DFT results

Q: What does DD-r2SCAN give for the point defect Pd_Ti in rutile titania (P4_2/mnm) (total magnetic moment 2 μB for q = +2 and 1 μB for q = +1) (remark: the same atoms are lower as another defect; depends on the cell's size; the host itself traps this carrier about as well)?
A: The transition level above valence band (+2/+1) is 0.44 eV and the transition level below conduction band (+2/+1) is 3.04 eV.

Q: What does DFT-PBEsol give for the band of the O-H stretch of weakly hydrogen-bonded OH bonded to Si (the higher in wavenumber of 2 such; 3 modes per cell) at the reacting site after the step O-SiMe3* + [AlMe2(OiPr)]2 → O-Al2Me3(OiPr)2* + SiMe4 (earlier: SiMe3(NMe2) binds at O-H and loses NMe2 as HNMe2) on Q³ α-cristobalite SiO2(101) surface (4.9 SiOH nm⁻²) (in-plane cell area of 1.6 nm²) (remark: such values missed their lab check in r2SCAN+rVV10; the product may have lower forms)?
A: The harmonic wavenumber (intensity-weighted mean) is 3607 cm-1.

Q: What does optB88-vdW//rev-vdW-DF2 give for the reaction SiHF* → SiH* + F* on Co/Si-terminated CoSi2(110) (remark: not checked against measurements)?
A: The reaction energy (each species adsorbed separately) is -0.11 eV.

Q: What does DFT-PBEsol give for P-on-Si substitution at the coincidence heterointerface of Pnma NiSi(010) and WC-prototype TaN(0001) with Ta termination (1.42 nm² of interface per solute atom, surface cell ratio 5:19, relative rotation 7.4°, residual TaN strain 3.5% / -3%) (remark: the same calculation in r2SCAN missed its lab check; an idealized interface, with no sites tried inside the TaN; the conductor would break within itself first)?
A: The Rice-Wang change in the work of separation per solute atom (negative if embrittling) (solute on the NiSi fracture surface) is -0.55 eV.

Task: estimate the DFT-PBEsol result for the band of the Hf-Cl stretch of Cl bonded to Hf (the higher in wavenumber of 2 such; one mode per cell) at the reacting site after the step S-H* + HfCl4 → S-HfCl3* + HCl on Ge(100)-(2×1) with 0.5 ML SH and 0.5 ML H (one of each on every dimer, SH all on one side of the row) (in-plane cell area of 1.3 nm²) (remark: the product may have lower forms).
Answer: mean length of the stretching bonds 2.291 Å

Task: estimate the HISS result for Ca on Ga's site next to a vacancy of O in beta-Ga2O3 (C2/m) (on the O site with 3 Ga neighbours at a mean 1.91 Å and the Ga site with 6 O neighbours at a mean 2.00 Å, net spin 0 μB at charge +1 and 1 μB at charge 0) (remark: one charge is never the lowest (negative U); this method missed its lab check).
Answer: transition level above valence band (+1/0) 4.13 eV and transition level below conduction band (+1/0) 1.26 eV

Task: estimate the PBEsol on HSE06 geometries result for the Lu_Hf–F_O complex in m-hafnium dioxide (charge -1, spin 1/2, on the O site with 3 Hf at a mean 2.08 Å, about C1 symmetry, nucleus: Hf with 7 O at 2.04 to 2.26 Å, 5.65 Å from the atom with the most spin).
Answer: net spin on the atom (in its Voronoi cell) 0.015 electrons

Q: What does DFT-r2SCAN give for a Ga atom (bonded to 4 O; 3.43 Å from the defect) at interstitial H (charge -1; as H on metal; nearest metals Ga at 1.6 Å, In at 2.1 Å, Ga at 3.0 Å, Ga at 3.1 Å and Ga at 3.4 Å) in amorphous In-Ga oxide (In:Ga = 2:1) (remark: not checked against measurements; a learned potential made the glass; usually not the lowest form at this charge; without the cell's charged background, about 0.2 eV higher per unit of positive charge; with the core hole its sign may differ)?
A: The initial-state Ga 1s binding-energy shift (relative to its element's mean in the defect-free film) is 0.11 eV and the initial-state Ga 1s binding-energy shift (relative to the same atom without the defect) is 0.06 eV.